DFT results

Compound, Space group, System, Method, Remark, Result
Sr8CeZr7O24, P-1, -, "r2SCAN, harmonic", -, "minimum optical phonon frequency at q = 0 (r2SCAN, imaginary given as negative) 82 1/cm; r2SCAN frequency of the highest-lying Γ phonon before the LO-TO correction 770 1/cm; lowest cell-doubling phonon frequency (r2SCAN, negative if imaginary) 65 1/cm; max. imag. phonon freq. (r2SCAN, listed as negative, 0 if none) 0 1/cm; phonon cutoff frequency from r2SCAN 770 1/cm; mean phonon wavenumber at the r²SCAN level 293 1/cm"
Ca2SnO4, Pbam, -, "an optimally tuned hybrid (PBE-based, with a spin-orbit correction)", -, calculated smallest vertical gap minus fundamental gap at the optimally tuned hybrid level 0.08 eV
Ca2Co3O8, R-3m, -, r2SCAN, -, heat of formation -1.82 eV per atom
Na7Sr8Mn8AgH48, Cm, -, HSE06, -, calculated electronic band gap 2.41 eV
ZnHfO3, R-3c, -, r2SCAN, -, crystal density 8.22 g/cc; signed distance to the hull of all other phases (positive above) 81 meV atom⁻¹; cohesive energy (E_coh) 6.14 eV per atom
RuW17Se36, Amm2, -, HSE06+D3, -, crystal density 9.85 g/cc; signed distance to the hull of all other phases (positive above) 41 meV atom⁻¹
TlAgTe, Pnma, "neutral tellurium vacancy (VTe), Te-rich conditions", r2SCAN+rVV10, -, formation energy 1.91 eV
YbB4, P4/mbm, -, r2SCAN+rVV10, the magnetic order is undecided, largest site-resolved magnetic moment 0.27 μ_B; net magnetization 0.00 T; magnitude of the spin polarisation of the Fermi-level density of states 0.00 %; E(lowest non-FM order) − E(FM) -2 meV per magnetic atom
Hg2W2O7, P2/c, -, r2SCAN, -, heat of formation -1.79 eV per atom
Nb6FeRh(211) surface, Pm-3, -, r2SCAN, -, surface energy γ 2.59 J/m^2
MgRh2Ge, Fm-3m, -, r2SCAN+rVV10, -, atomic volume 13.7 Å3/atom
Mg2CdO3, P-3m1, -, r2SCAN, -, crystal density 5.46 g/cc; signed distance to the hull of all other phases (positive above) 53 meV atom⁻¹
Ti6Cr7, R-3m, -, r2SCAN, the magnetic order is undecided, largest site-resolved magnetic moment 0.60 μ_B; net magnetization 0.02 T; magnitude of the spin polarisation of the Fermi-level density of states 2 %; E(lowest non-FM order) − E(FM) 2 meV per magnetic atom
Sr3Ag2In3, Cmcm, -, r2SCAN, -, net spin moment 0.00 μB per atom
Cu2CdSiSe3S(010) surface, Pmn2_1, -, r2SCAN, -, ionisation energy 5.14 eV
CaPt5Si12, C2/m, -, r2SCAN, -, net spin moment 0.00 μB per atom
ErNiIn, P-62m, -, PBEsol, -, heat of formation -0.55 eV per atom
Al2GeS, I-42d, -, "the study of doping limits (r2SCAN, against HSE06's band edges)", -, "E_CBM − E_pin for n-type doping 0.07 eV; p-type dopability limit above the valence band edge 0.33 eV; max(n-type doping limit below CBM, p-type doping limit above VBM) 0.33 eV"
Mn2Co3Si, Cmmm, -, "r2SCAN, from the Fermi surface", -, mean free-carrier plasma frequency ωpl 2.92 eV
ZrMoAl6, P4/mmm, (111) surface, r2SCAN, -, work function φ 4.14 eV
Be8Ge8BiAs3P12, C2, -, r2SCANh, -, calculated electronic band gap Eg with SOC included 1.08 eV; crystal density 4.13 g/cc; signed distance to the hull of all other phases (positive above) 41 meV atom⁻¹
TlZrTe2, P-3m1, -, r2SCAN, -, heat of formation -0.83 eV per atom
sillenite-type Bi12AlO20, -, -, r2SCAN, -, heat of formation -1.40 eV per atom
HoCu11Si, C2/m, -, r2SCAN, -, crystal density 8.90 g/cc; signed distance to the hull of all other phases (positive above) 27 meV atom⁻¹; DOS(EF) 0.34 per eV per atom